Calculated properties

DFT (PBEsol) run on Hf2Ni (I4/mcm) finished: ΔEf = -0.35 eV per atom
HSE06 hybrid DFT run on Pd2AuSn4 (R-3m), (0001) surface, 9.2 Å film finished: calculated Eg = 0.00 eV